{"formula": "amorphous multicomponent oxide with In, Ga and Zn cations in a mole ratio of 1:1:2", "case": "Zn atom (bonded to 4 O; 3.02 Å from the defect) at two interstitial H from a split H2 (charge 0; as one H on metal and a hydroxyl; the metals nearest to either H are Zn at 1.6 Å, Zn at 2.5 Å, In at 2.6 Å, In at 2.6 Å and In at 2.8 Å)", "xc": "LAK on r2SCAN geometries", "remark": "such values missed their lab check; a learned potential made the glass", "QCC C_Q for Zn-67 [MHz]": -25.5}